Simulation summary

PBE0-D3(BJ) on r²SCAN+rVV10 geometries predicts that the reaction Hf-N + NH3 → Hf-NH2 + H-N of one molecule with one Hf-N bond in amorphous phase of Hf₂Si₂O₅N₂ (for one representative 2.33 Å Hf–N bond, attacked Hf coordinated by 6 O and 1 N, leaving N by 1 Si and 3 Hf, at 90°, 101° and 114° to the breaking bond) (remark: a learned potential made the glass) has a calculated zone-centre energy gap of the cell prior to the molecule's arrival of 4.96 eV, a calculated supercell band gap at Γ with the unreacted molecule nearby of 4.81 eV, a calculated E_g(Γ) at the transition state of 5.00 eV and a calculated zone-center band gap of the reacted supercell of 5.15 eV.
r²SCAN-D4//PBE0-D3(BJ) gives the gas-phase reaction TiCp2Me2 + HF → TiCp2MeF + CH4 (remark: not checked against measurements) a reaction enthalpy ΔH_r at T = 298 K of -210.2 kJ/mol.
transition-state theory on rev-vdW-DF2//r²SCAN+rVV10 gives the reaction MoCl5 → MoCl4* + Cl* at a full inhibitor layer of acetic acid (bound by AcOH + OH* → C2H3O2* + H2O; 6.7 per nm²), less one molecule per cell, on amorphous HfO2 with 6.7 OH per nm² (1.19 nm² cell, gas at 10 Pa) (remark: not checked against measurements; a higher saddle may lie on the way; an unconfirmed saddle; one patch of a glass that a learned potential made; with estimated vibrations) a log k (base 10, k in s⁻¹) for the surface reaction from the adsorbed state at 400 °C of -13.8.
optB88-vdW//r²SCAN+rVV10 predicts that HfCl4 adsorbed on a full inhibitor layer of HCOOH (bound by HCOOH + NH2* → CHO2* + NH3; 4.3 per nm²) on amorphous Si₃N₄ film surface with NH₂ and NH site densities of 4.3 and 4.3 nm⁻², respectively (1.16 nm² supercell) (remark: not checked against measurements; one patch of a glass that a learned potential made; the slab has a lower form) has a non-dissociative adsorption energy (negative if bound) of -1.57 eV.
rev-vdW-DF2 gives the band of the O-H stretch of OH bonded to Hf (the highest in wavenumber of 3 such; one mode per cell) at the reacting site before the step Hf-O-H* + SiH3(NiPr2) → Hf-O-SiH3* + HNiPr2 (earlier: HfCl4 binds at O-H and loses Cl as HCl, then H2O replaces the grafted group's Cl with OH, releasing HCl (three times)) on low-cristobalite SiO₂(101) (single-silanol coverage: 4.9 nm⁻²) (cell area 1.6 nm²) a ⟨d⟩ of the stretching bonds of 0.964 Å.
DD-r²SCAN gives the vanadium interstitial in c-Si (μ_tot(q = +1) = 4 μB, μ_tot(q = 0) = 5 μB) (remark: the spin is unsure; this level is far from its measurements) a ΔQ (+1/0) of 0.48 amu^½ Å and a largest atomic displacement between the +1 and 0 charge states of 0.03 Å.
CCSD(T) with measured sublimation enthalpies predicts that the net deposition reaction RuF₅ (g) + 5⁄3 NH₃ (g) -> Ru (s) + 5⁄6 N₂ (g) + 5 HF (g) has a Δ_rH(298 K) of -5.32 eV.
r²SCAN predicts that wurtzite AlN with Ca on 8.33% of the cation sites and Si on 8.33% of the cation sites (stress-free, one quasi-random Al40Ca4Si4N48 cell) has a √(C_33^D/ρ) of 10.48 km/s.
rev-vdW-DF2 predicts that AlI₃* → AlI₂* + I* on the Al-terminated Al₃Ta(110) surface has a transition-state Al–I bond length for the bond being broken of 4.80 Å, a ν‡ (magnitude of the imaginary frequency, fixed slab) of 17 1/cm, a net charge on the adsorbate at the saddle point (Bader partitioning) of -1.08 e and a ΔZPE‡ (forward) of 0.00 eV.
r²SCAN gives a Zn atom (bonded to 4 O; 2.86 Å from the defect) at interstitial H (charge -1; as a hydroxyl; nearest metals In at 2.5 Å, In at 2.5 Å, In at 2.6 Å, Zn at 2.9 Å and Ga at 3.1 Å) in amorphous InGaZnO4 (remark: not checked against measurements; a learned potential made the glass; metals trap two of the electrons, and in HSE06 such forms are almost never as stable as charge +1; includes a lasting rearrangement of the glass; without the cell's charged background, about 0.2 eV higher per unit of positive charge; with the core hole its sign may differ) a Zn 1s XPS binding energy shift (initial-state approximation) referenced to the mean of all Zn sites in the defect-free film of 0.35 eV and an initial-state Zn 1s core-level binding energy shift relative to the same atom in the defect-free structure of 0.08 eV.
RPBE gives a 6-atom Au cluster on Mo(110) (lowest form found, unreacted with the surface) (remark: the same calculation in r2SCAN+rVV10 missed its lab check) an energy gain per atom on clustering of isolated adatoms (positive if clustering is favourable) of -0.04 eV, an E_(N−1) + E_1 − E_N (adsorbed clusters and isolated adatom) of -0.18 eV, an energy per atom relative to the bulk metal of -0.65 eV, a per-atom atomisation energy of the adsorbed cluster into gas-phase atoms, leaving the clean slab of 3.11 eV and a fragmentation energy, N → 3 + 3 atoms, both fragments adsorbed of -0.02 eV.
optB88-vdW//r²SCAN+rVV10 gives HfCl4 adsorbed on a full inhibitor layer of ethanol (bound by EtOH → C2H5O* + ½ H2; 4.7 per nm²), less one molecule per cell, on bare Cu(111) slab (1.48 nm² supercell) (remark: not checked against measurements; includes a rearrangement of the surface; the inhibitors move aside, over an unknown barrier) a non-dissociative adsorption energy (negative if bound) of -2.31 eV.
Experimentally, ZrC (Fm-3m) has a work function of 3.9 eV. r²SCAN gives a (110) slab of zirconium carbide ZrC in Fm3̄m (slab thickness 16.7 Å, 1×1 surface unit cell, geometry optimized, interplanar distance at the cut 1.67 Å, mixed Zr/C termination on both faces) a work function φ of 3.3 eV.
RPBE on r²SCAN+rVV10 geometries predicts that one rhenium atom on free-standing monolayer 1H-MoS₂ with one molybdenum vacancy (remark: the same calculation in r2SCAN+rVV10 missed its lab check; a second code binds it more weakly) has an E_ads at the most favorable site, referenced to the isolated atom, positive for binding of 12.03 eV.
r²SCAN gives an In atom (bonded to 4 O; to 5 O without the defect; 2.58 Å from the defect) at an O vacancy (charge 0; the missing O was bonded to 4 In; nearest metals In at 1.8 Å, In at 2.0 Å, In at 2.6 Å, In at 3.0 Å and In at 3.7 Å) in In₂O₃ (amorphous) (remark: not checked against measurements; a learned potential made the glass; it may ionize in a larger cell; with the core hole its sign may differ) an In 1s XPS binding energy shift (initial-state approximation) referenced to the mean of all In sites in the defect-free film of 0.63 eV and an initial-state In 1s core-level binding energy shift relative to the same atom in the defect-free structure of 0.24 eV.
r²SCAN + Landauer transport predicts that the asymmetric 48.9° grain boundary (1 -4 0)/(-10 -2 7) (Σ51) in fluorite AuAl2 (remark: this method missed its lab check on pure metals' clean boundaries) has a specific resistance (resistance × area) of 1.23 fΩ m², an average reflection probability R for electrons incident from the (1 4̄ 0) grain of 47.7 %, an average reflection probability R for electrons incident from the (1̄0 2̄ 7) grain of 47.0 % and an area-normalized Landauer conductance of 0.3835 ×10¹⁵ S/m².
ωB97M-V/SMD//B3LYP-D4 gives the gallium silicate model compound Si(OH)₃-OGa(OH)₂(H₂O) undergoing Si–O cleavage by HF combined with H₃O⁺ in aqueous medium (associative route in 1 M pre-associated etchant with 3 extra explicit solvent waters) (remark: this method missed its lab check; includes the metal's uptake of water; the metal may hold too few waters; forms with a further bridge, which can be much lower, were left out) a G(INT3, adduct) − G(separated reactants) at 25 °C of 1.5 kJ/mol, a ΔG_IM4 relative to the sum of the isolated reactants (adduct, T = 25 °C) of -15.8 kJ/mol, a relative Gibbs energy of transition state 5 (Si–O scission, 25 °C, separated reactants = 0) of -3.0 kJ/mol and a ΔG of the product complex vs. separated reactants (25 °C) of -29.0 kJ/mol.
ωB97M-V//ωB97X-D3(BJ) gives the gas-phase dissociative ionization e⁻ + Rh(EtCp)(C2H4) → Rh(EtCp)⁺ + C2H4 + 2 e⁻ (remark: not checked against measurements) a reaction threshold energy from thermochemistry at 0 K of 8.04 eV.
rev-vdW-DF2 gives the elementary step CH₃CH* → CH₂CH* + H* on the Ni-terminated (100) surface of δ-Ni₂Si (axes b < a < c) a transition-state C–H bond length for the bond being broken of 1.66 Å, a ν‡ (magnitude of the imaginary frequency, fixed slab) of 754 1/cm, a net charge on the adsorbate at the saddle point (Bader partitioning) of -0.80 e and a ΔZPE‡ (forward) of -0.12 eV.
r²SCAN-D4/SMD//B3LYP-D4 gives the aqueous cleavage of the Si-O bond of Si(OSiH3)2(SiH3)-OSiH3 (a cluster model of silicon's native oxide) by water (helped by H3PO4) (3 further explicit waters, etchant at 1 mol/L, direct path with no adduct) (remark: this method missed its lab check) a Gibbs energy change ΔG for forming the prereaction complex from the separated reactants at 25 °C of 31.3 kJ/mol, a free energy of activation (ΔG‡) measured from the separate reactants for replacing one Si-O bond by a new Si-O bond with 3 hydrogen transfers at 25 °C of 91.2 kJ/mol and a ΔG of the product complex vs. separated reactants (25 °C) of 30.0 kJ/mol.
r²SCAN on r²SCAN+rVV10 geometries gives a substrate-free film of 8 cation layers cut parallel to (101̄0) from a wurtzite-type AlN crystal (P63mc) (no adsorbates) (remark: not checked against measurements) a specific surface energy (mean of both faces) of 2.4 J m⁻², a total energy minus that of bulk wurtzite (B4, P63mc) of 294.3 meV per cation and an unsigned vacuum potential jump ΔV_vac between opposite faces of 0.00 eV.
PBE0-D3(BJ)/SMD//B3LYP-D4 with 12 explicit outer waters predicts that [Mn(NH₂OH)(H₂O)₅]^2+ + NH₂OH <=> [Mn(NH₂OH)₂(H₂O)₄]^2+ + H₂O (aqueous) (ligand, in any protonation state: hydroxylamine) (remark: the same calculation in ωB97M-V/SMD missed its lab check; the method's mean absolute error on like measurements is 2.2 log units) has a log10 of the stability constant at 25 °C of 0.4.
rev-vdW-DF2 gives a parallel bilayer of WS2 in AbA BcB stacking (under a vertical pressure of 0.5 GPa, sites lettered from the bottom, anions in capitals) (remark: not checked against measurements) an E_v vs. top-surface vacuum level of -5.548 eV and an E_CBM w.r.t. the vacuum above the top surface of -4.170 eV.
r²SCAN+rVV10 gives a shorted FeCAP made of (111)-oriented Pca21 Hf₀.₅Zr₀.₅O₂ and Ru(0001) electrodes (6 cation planes thick, ordered alloy, at +1% biaxial strain, hcp Ru strained to fit the film, abrupt single-domain model, polarization counted from cubic fluorite, planes counted from the interface that the polarization points away from) (remark: not checked against measurements) a LDOS at E_F (cation plane 1) of 0.099 per eV per cation, a LDOS at E_F (cation plane 2) of 0.0059 per eV per cation, a LDOS at E_F (cation plane 3) of 0.00028 per eV per cation, a LDOS at E_F (cation plane 4) of 0.00037 per eV per cation, a LDOS at E_F (cation plane 5) of 0.0068 per eV per cation and a LDOS at E_F (cation plane 6) of 0.13 per eV per cation.
ωB97M-V/SMD//B3LYP-D4 with no outer waters gives the [Ga(NH₃)₆]³⁺ complex in water (S = 0 state in an octahedral environment) an E(HOMO) of -11.643 eV, an ε_LUMO (orbital may be diffuse) of 0.273 eV, a continuum solvation free energy ΔG_solv of -1801.5 kJ/mol and a μ (center-of-mass origin) of 0.01 D.
transition-state theory on rev-vdW-DF2//r²SCAN+rVV10 gives the reaction AsH3(g) → AsH2* + H* (dissociative adsorption; AsH2 goes to the Si atom and H to the P atom) at the two atoms of one dimer (bare Si and bare P) on clean Si(001)-2×1 (2.36 nm² cell) (remark: r2SCAN+rVV10 missed its lab check on barriers) a log10 r (r in s⁻¹ per free site), from the gas phase at 1 Torr and 400 °C of 2.1, a log10 r (r in s⁻¹ per free site), from the gas phase at 1 Torr and 600 °C of 2.3, a log10 r (r in s⁻¹ per free site), from the gas phase at 1 Torr and 800 °C of 2.5 and a log10 r (r in s⁻¹ per free site), from the gas phase at 1 Torr and 1000 °C of 2.7.
r²SCAN gives a Zn atom (bonded to 4 O; 3.54 Å from the defect) at interstitial H (charge -1; as H on metal; nearest metals Zn at 1.7 Å, Zn at 1.7 Å, Zn at 2.8 Å, Ga at 2.8 Å and Zn at 3.1 Å) in amorphous Ga-Zn oxide (Ga:Zn = 1:2) (remark: not checked against measurements; a learned potential made the glass; usually not the lowest form at this charge; without the cell's charged background, about 0.2 eV higher per unit of positive charge; with the core hole its sign may differ) a Zn 1s XPS binding energy shift (initial-state approximation) referenced to the mean of all Zn sites in the defect-free film of 0.06 eV and an initial-state Zn 1s core-level binding energy shift relative to the same atom in the defect-free structure of 0.05 eV.
r²SCAN+rVV10 predicts that the etch step (*Ge)(*GeH)2GeH + HF(g) → (*GeH)2GeHF + *GeH (HF breaking the Ge-Ge back bond) on Ge(110):H (1 H per top Ge) (1.36 nm² surface cell) (remark: not checked against measurements) has an adsorption energy of the pre-reaction complex (negative if exothermic) of -0.15 eV and a product energy relative to the separated reactants of 0.20 eV.
r²SCAN-D4//ωB97X-D3(BJ) predicts that gaseous ZnEt(NCO) (name: ethyl(isocyanato)zinc) (remark: not checked against measurements) has an ionisation energy (vertical) of 9.73 eV, an adiabatic ionization potential of 9.33 eV, an electron affinity E(optimized neutral) − E(optimized anion) of 0.36 eV and a vertical photodetachment energy of the anion of 1.41 eV.
RPBE gives interstitial C at the asymmetric 35.4° grain boundary (1 -4 1)/(-11 -4 5) (Σ27) in fcc Rh (site ranked 41 of 129 from the most stable by a learned potential, 1.09 solute atoms per nm²) (remark: not checked against measurements) a segregation energy relative to the most stable bulk Rh site (negative = bound) of -0.35 eV.
binary-encounter-Bethe (BEB) theory on Hartree-Fock orbitals with an ωB97M-V threshold gives gaseous SnMe3(vinyl) (name: trimethyl(vinyl)tin) (remark: not checked against measurements) a maximum total ionisation cross section by electron impact of 17.7 Å² and an incident electron energy at maximum ionization cross section of 69 eV.
r²SCAN with HSE06 band edges predicts that B_N in ordered In₀.₁₂₅Al₀.₈₇₅N in Cm (atomically ordered alloy, substitution at the 2a Wyckoff site, 4 neighbouring Al atoms, average site–Al distance 1.94 Å) has a zero-phonon transition energy for electron capture by the q = +1 defect of 2.64 eV, a reorganization energy for electron capture by the q = +1 defect of 0.71 eV, a mean phonon energy E_ph for capture of an electron by the +1 charge state of 63 meV, a lower-bound estimate of the Huang–Rhys parameter S for electron trapping in charge state +1 of 11.2, a classical barrier for nonradiative electron capture in the +1 charge state of 1.31 eV and a full width at half maximum of the emission band at room temperature for electron capture at charge +1 of 0.54 eV.